Formula & Space group & Functional & Result \\
\hline
Ta4CuGe & I422 & r2SCAN & plasma energy ħω_p 3.5 eV; square root of the mean-square Fermi velocity 0.39 ×10⁶ m/s; total DOS at the Fermi level (both spins) 0.52 per eV per atom; Eliashberg coupling constant λ 0.45; electron-phonon coupling parameter for transport 0.48; phonon energy at which the cumulative transport electron-phonon coupling reaches half its total 13 meV \\
Y3GaSi3 & Imm2 & r2SCAN & plasma energy ħω_p 3.2 eV; square root of the mean-square Fermi velocity 0.49 ×10⁶ m/s; Allen–Dynes logarithmically averaged phonon energy 20 meV; ħω̄_2 25 meV; λ⟨ω²⟩ 160 meV²; phonon energy at which the cumulative electron-phonon coupling λ(ω) reaches half its total 19 meV \\